Task: estimate the DFT-PBEsol result for Ca3ReH7 (P63/mmc).
Answer: electron effective mass 0.92 electron masses

Q: What does DFT-PBEsol give for TlGaTeSe (Amm2)?
A: The electron effective mass is 0.42 electron masses.

Q: What does LAK give for Al4P3Sb (Cm) (+2.4% shear strain between [010] and [001])?
A: The electron effective mass is 0.36 electron masses.

Q: What does DFT-PBEsol give for KInP2S7 (C2) (-2.25% biaxial strain in the (001) plane, other dimensions held)?
A: The electron effective mass is 1.04 electron masses.

Q: What does mBJ give for Sc2Al3B3N8 (Pm) (at 2 GPa)?
A: The electron effective mass is 1.69 electron masses.

Task: estimate the DFT-PBE result for Lu₂Y₂La₂O₉ (P3m1) (under uniaxial strain of +1.2% in the [0001] direction).
Answer: electron effective mass 1.93 electron masses

Task: estimate the mBJ result for SnMg₂GeO₆ (R3).
Answer: electron effective mass 0.41 electron masses

Task: estimate the DFT (LDA) result for InScY₂N₄ (Pmmm).
Answer: electron effective mass 0.19 electron masses

In experiments on Si3N4 (amorphous), the electron mass is 0.5 m_e (film, approximate value).
Q: What does DFT-PBEsol give for α-trisilicon tetranitride (under biaxial strain of -1.5% in the (112̄0) plane)?
A: The electron effective mass is 0.68 electron masses.

Q: What does PBE+D3(BJ) give for Mo₃WS₇Se (P3m1)?
A: The electron effective mass is 0.68 electron masses.

Task: estimate the DFT (r2SCAN) result for cubic perovskite sodium metatantalate (under biaxial strain of +2% in the (001) plane) (remark: doubtful).
Answer: electron effective mass 0.43 electron masses

Q: What does DFT-PBEsol give for a 2D sheet of platinum(IV) selenide (PtSe₂)?
A: The electron effective mass is 0.27 electron masses.

Task: estimate the DFT (r2SCAN) result for ordered In₀.₅Al₀.₅N (P3m1).
Answer: electron effective mass 0.17 electron masses

Q: What does DFT-PBE give for ZrWO5 (Pmn21)?
A: The electron effective mass is 0.79 electron masses.

Task: estimate the DFT-PBEsol result for Nb₂LiNaO₆ (R3) ((0001) biaxial strain, ε_∥ = +2%, ε_⊥ = 0).
Answer: electron effective mass 1.12 electron masses

Q: What does DFT (LDA) give for ordered AlAs₀.₅Sb₀.₅ (P4̄m2)?
A: The electron effective mass is 0.14 electron masses.

Task: estimate the PBE+D3 result for bayerite (H₃AlO₃).
Answer: electron effective mass 0.43 electron masses

Task: estimate the PW91 result for Zn2SSe (P3m1) (-1% biaxial strain in the (0001) plane).
Answer: electron effective mass 0.14 electron masses

Q: What does DFT (LDA) give for NaAgNb2O6 (R3) (remark: doubtful)?
A: The electron effective mass is 0.93 electron masses.

Task: estimate the DFT (r2SCAN) result for FeNa₄O₃ (Cc) (under uniaxial strain of -1% in the [001] direction).
Answer: electron effective mass 0.48 electron masses

Task: estimate the DFT-PBEsol result for ScInGa2O6 (R3) (+0.75% biaxial strain in the (0001) plane).
Answer: electron effective mass 0.28 electron masses

Q: What does DFT (r2SCAN) give for CaAg2O2 (I41/amd)?
A: The electron effective mass is 0.87 electron masses.

Q: What does DFT-PBE give for In₃Y₂BN₆ (Cm) (same cell size and shape as Sc₂In₃BN₆)?
A: The electron effective mass is 0.19 electron masses.

Q: What does DFT-PBEsol give for Ge₂ZrTiO₆ (P4/mmm)?
A: The electron effective mass is 0.26 electron masses.

Q: What does DFT (LDA) give for ordered Mg₀.₇₅Cd₀.₂₅O (Cm)?
A: The electron effective mass is 0.28 electron masses.

Task: estimate the DFT (LDA) result for β-copper tetraiodomercurate.
Answer: electron effective mass 0.16 electron masses

Q: What does DFT-PBEsol give for ordered Zr₀.₅Hf₀.₅O₂ (I4̄m2) (same cell size and shape as ZrTiO₄)?
A: The electron effective mass is 0.55 electron masses.

Task: estimate the DFT-PBEsol result for AlScYN₃ (Imm2) (remark: doubtful).
Answer: electron effective mass 0.28 electron masses

Q: What does DFT-PBE give for Sn₂CSiO₈ (Cmmm) (remark: doubtful: the gap is so narrow that the bands may be inverted)?
A: The electron effective mass is 0.25 electron masses.

Q: What does GLLB-SC give for Ruddlesden-Popper Sr2ZrO4 (I4/mmm) (-1.5% biaxial strain in the (001) plane) (remark: doubtful)?
A: The electron effective mass is 0.62 electron masses.

Q: What does RPBE give for Na6AsPO8 (P23)?
A: The electron effective mass is 0.49 electron masses.

Task: estimate the LAK result for Ti2GeO6 (C222) (remark: doubtful).
Answer: electron effective mass 1.44 electron masses